NaGeSb (P3m1)
functional: PBEsol
Hill-averaged shear modulus GH: 17.99 GPa
Hill Young's modulus EH: 44.99 GPa
elastic constant C11: 75.17 GPa
elastic constant C12: 19.33 GPa
elastic constant C13: 15.31 GPa
elastic constant C33: 37.08 GPa

ZrTiNbN3 (P3m1)
functional: PBEsol+SOC
density of states within about 0.2 eV of the Fermi energy: 0.407 states/eV per atom

anti-Ruddlesden–Popper Bi2Ca4O
functional: MACE-MPA-0 (machine-learned potential)
remark: without LO-TO splitting
top zone-centre optical mode: 275 cm⁻¹

Ga4As2BiP (I-4)
functional: PET-OMAD-S (machine-learned potential)
Hill-averaged shear modulus GH: 33.81 GPa
Hill Young's modulus EH: 85.17 GPa
highest Γ-point phonon frequency of the simulation cell: 321.1 cm⁻¹
energy of mixing ΔE_mix (reference states: Ga2AsBi and Ga2AsP, both in space group I-42d): 30.64 meV/atom
ν (Hill average): 0.259
longitudinal sound velocity vl (polycrystalline): 4.233 km s⁻¹